{"compound": "Sr5Zr3F22", "space_group": "P21212", "method": "r2SCAN", "Zr 4d orbital occupancy per atom": 1.4, "centroid of the occupied Zr 4d PDOS (E_VBM = 0) [eV]": -3.05, "F 2p orbital occupancy per atom": 5.6, "centroid of the occupied F 2p PDOS (E_VBM = 0) [eV]": -1.61}